With HSE06 hybrid DFT, we obtain for a substitutional Mg impurity at the Sb site in stibnite Sb2S3 (Wyckoff position 4c, coordinated by 6 S at an average distance of 2.84 Å) (remark: not checked against measurements) an ε(-/+) − E_v of 0.54 eV and an E_c − ε(-/+) of 1.30 eV.